Calculated properties

r2SCAN predicts that NpK3F6 in No. 14 has a sizes of spin moments (with spin-orbit coupling, Np) of 3.30 μB and a net spin moment (with spin-orbit coupling) of 3.88 μB per formula unit. r2SCAN predicts that MnCsN2 in No. 64 has a quadrupole coupling size (Mn) of 20.4 MHz and a highest NQR line (Mn) of 5.97 MHz.